When an O atom (bonded to O, and to 2 Pt of the surface) of intact adsorbed O2 on bare Pt(111) slab (areal coverage of 0.94 per square nanometer) is calculated with r2SCAN+rVV10, the bond length O-O is 1.39 Å, the shortest bond length O-Pt (to the surface) is 2.12 Å, the longest bond length O-Pt (to the surface) is 2.13 Å and the height above the adsorbate-free surface's top heavy atom is 1.5 Å.
When an Y–O defect pair (Y_La–O_i) in hexagonal La2O3 (space group P-3m1, trigonal) (C1-symmetric defect at the 6-fold O site, q = 0) is calculated with PBEsol at r2SCAN's lattice, the bond length O-O (at the defect) is 1.457 Å.